Simulation summary

r2SCAN meta-GGA run on NpSbTe (space group P4/nmm) finished: formation energy = -1.11 eV/atom
PET-OMat-S (machine-learned potential) run on PbSn₂Te₄Zn (space group P2/m) finished: formation energy = -0.27 eV/atom